TlCd3TiTa3O14 (R-3m)
functional: r²SCAN+rVV10
calculated band gap: 1.56 eV

La4O4(O2)3 (C2/m)
functional: r²SCAN
largest atomic moment: 0.38 μB
magnetisation: 0.00 T
lead of parallel spins over the best other order: -2 meV per magnetic atom

intermetallic Ni2CuZn (P4/mmm)
functional: r²SCAN
remark: the magnetic order is undecided
largest atomic moment: 0.47 μB
magnetisation: 0.00 T
size of the spin polarisation at Fermi level: 0.00 %
lead of parallel spins over the best other order: -3 meV per magnetic atom

Al4Ge3O12 (C2/m)
functional: HSE
volume: 9.6 Å³/atom

wurtzite zinc oxide (P63mc)
functional: r²SCAN+rVV10
density: 5.75 g/cm³
energy above competing phases: -951 meV/atom
cohesive energy: 3.91 eV/atom
experiment: density = 5.61 g/cm³ (bulk), cohesive energy = 728.18 kJ/mol (enthalpy of atomisation at 298.15 K)

Sc7W3O20 (P21212)
functional: r²SCAN+U
formation energy: -3.18 eV/atom

Co3GaB (cobalt gallium boride) (Pm-3m)
functional: r²SCAN
largest atomic moment: 1.08 μB
magnetisation: 0.00 T
size of the spin polarisation at Fermi level: 0.00 %
lead of parallel spins over the best other order: -7 meV per magnetic atom

IrOsSbTeSeS (Pc), no spin
functional: r²SCAN+rVV10
volume: 19.2 Å³/atom

Ca3GeSi2O9 (P-1)
functional: PBEsol, at the ground state's structure
estimated depth of Ce³⁺'s 5d level below the conduction band: -0.05 eV

CrV5F24 (chromium vanadium fluoride) (P2)
functional: r²SCAN+rVV10
bulk modulus: 36 GPa

Al3AsP2 (Cmc21)
functional: r²SCAN+rVV10
formation energy: -0.68 eV/atom

intermetallic Ti5Cu4 (I4/mmm)
functional: r²SCAN
formation energy: -0.10 eV/atom

Y2NiRhBi2 (P-4m2), (113) surface, no spin
functional: r²SCAN
surface energy: 1.16 J/m2

Ni2Mo3O11 (nickel molybdenum oxide) (P-1)
functional: r²SCANh
calculated band gap: 3.26 eV

Al3VO6 (aluminum vanadium oxide) (P21/m)
functional: r²SCAN+U
volume: 9.9 Å³/atom

Cs7Ca2H11 (cesium calcium hydride) (I4/mmm)
functional: r²SCAN+rVV10
volume: 25.4 Å³/atom